## Ga2Al2SbAs3 (Fmm2)
HSE06@PBE results
theoretical band-gap energy: 1.1 eV